{"formula": "TaTlO4", "sg": "Cmc21, orthorhombic", "xc": "DFT-PBE", "remark": "doubtful", "directionally averaged hole effective mass (harmonic mean) [mₑ]": 3.603}
{"formula": "alpha-NaOH", "sg": "Cmcm", "xc": "SCAN", "directionally averaged hole effective mass (harmonic mean) [mₑ]": 1.464}
{"formula": "ZrGeSi2N4O2", "sg": "P1", "xc": "LAK", "directionally averaged hole effective mass (harmonic mean) [mₑ]": 3.021}
{"formula": "MoAsF", "sg": "R3m, rhombohedral", "case": "uniaxially strained by +0.75% along [1-100]", "xc": "DFT (r2SCAN)", "remark": "doubtful", "directionally averaged hole effective mass (harmonic mean) [mₑ]": 1.546}